DFT results

HSE run on Pd8NiPt (Cmmm, no. 65) (remark: doubtful) finished: formation energy per atom = -0.1 eV/atom